Calculated properties

- Sr3Au2In4 (space group C2/m): DFT-r2SCAN permittivity at 633 nm (ε1) -6.1, permittivity at 633 nm (ε2) 22
- Hf3Au5 (space group P4/mmm): DFT-r2SCAN permittivity at 633 nm (ε1) 4.4, permittivity at 633 nm (ε2) 18
- Ti5Si2Te2 (space group Cmce): DFT-r2SCAN permittivity at 633 nm (ε1) -0.25, permittivity at 633 nm (ε2) 15
- CoRhPd (space group Cmcm): DFT-r2SCAN permittivity at 633 nm (ε1) -14, permittivity at 633 nm (ε2) 34
- LiLa2Al3 (space group R-3m): DFT-r2SCAN permittivity at 633 nm (ε1) -4.1, permittivity at 633 nm (ε2) 29
- PuGa2 (space group P6/mmm): DFT-r2SCAN permittivity at 633 nm (ε1) 3.9, permittivity at 633 nm (ε2) 20
- YNiCuSn (space group F-43m): DFT-r2SCAN permittivity at 633 nm (ε1) -5.3, permittivity at 633 nm (ε2) 22
- LaMg4Pd2 (space group P42/mnm): DFT-r2SCAN permittivity at 633 nm (ε1) -8.5, permittivity at 633 nm (ε2) 16
- LaIrB (space group Cmce): DFT-r2SCAN permittivity at 633 nm (ε1) 5.7, permittivity at 633 nm (ε2) 15
- SrPdPtBi2 (space group P21/m): r2SCAN+rVV10 permittivity at 633 nm (ε1) -4.1, permittivity at 633 nm (ε2) 11
- Lu2Au2Sn (space group P42/mnm): DFT-r2SCAN permittivity at 633 nm (ε1) -1.1, permittivity at 633 nm (ε2) 23
- Sc3NiPd2 (space group P-3m1): DFT-r2SCAN permittivity at 633 nm (ε1) -3.8, permittivity at 633 nm (ε2) 7.7
- DyRu2SiC (space group Cmcm): DFT-r2SCAN permittivity at 633 nm (ε1) 3.4, permittivity at 633 nm (ε2) 19
- Hf4Ru5In (space group P4/mmm): DFT-r2SCAN permittivity at 633 nm (ε1) 8.7, permittivity at 633 nm (ε2) 21
- PtSnGe (space group F-43m): DFT-r2SCAN permittivity at 633 nm (ε1) 1.3, permittivity at 633 nm (ε2) 19
- Sr2PtAgN (space group P4/mmm): DFT-r2SCAN permittivity at 633 nm (ε1) -1.1, permittivity at 633 nm (ε2) 7.0